DFT results

Within r2SCAN+rVV10 on rescaled r2SCAN geometries, one O atom captured by the Ni monovacancy in Ni<sub>2</sub>Si (space group No. 62) (lowest-energy Ni site, O coordinated by 2 Si and 2 Ni, vacancy formation energy included, O referenced to O<sub>2</sub> gas and Ni to the pure element) (remark: not checked against measurements) is found to have an E<sub>sol</sub> (no ZPE) of 0.11 eV and a heat of solution with the ZPE correction calculated in r2SCAN of 0.14 eV. Within r²SCAN, missing O atom with N added, near the boundary of amorphous Al<sub>2</sub>O<sub>3</sub> on amorphous InGaZnO<sub>4</sub> (at a depth of 6.4 Å in amorphous InGaZnO<sub>4</sub> from interface 1) (remark: one site in one model; one charge is only metastable; the glass itself may hold the carrier; includes a wider rearrangement of the stack; its depth differs with its charge; the same calculation in HSE06 missed its lab check) is found to have an E<sub>t</sub> − E<sub>v</sub> (+2/+1), a-InGaZnO<sub>4</sub> of 1.58 eV and an E<sub>t</sub> − E<sub>v</sub> (+1/0), a-InGaZnO<sub>4</sub> of 1.93 eV. the surface reaction Rh(acac)2(ads) → Rh(CH<sub>3</sub>C(O)CHC(CH<sub>2</sub>)O)(acac)(ads) + H(ads) on Rh(211) (acac: acetylacetonate) was studied in rev-vdW-DF2, where its d<sub>TS</sub>(C-H), breaking bond equals 1.45 Å, its magnitude of the TS imaginary frequency with the slab atoms held fixed equals 782 cm⁻¹, its net adsorbate charge at the transition state from Bader analysis equals -0.41 e and its zero-point energy correction to the forward activation energy equals -0.10 eV. Within LAK on r2SCAN geometries, an O atom (bonded to 1 In, 1 Ga and 2 Zn; 3.06 Å from the defect) at interstitial H (charge -1; as H on metal; nearest metals In at 1.8 Å, In at 2.0 Å, In at 2.9 Å, Zn at 3.0 Å and Zn at 3.0 Å) in amorphous oxide with a metal composition of In:Ga:Zn = 1:1:2 (remark: such values missed their lab check; a learned potential made the glass; usually not the lowest form at this charge; includes a lasting rearrangement of the glass) is found to have a ¹⁷O NMR quadrupolar coupling parameter C_Q of -2.00 MHz.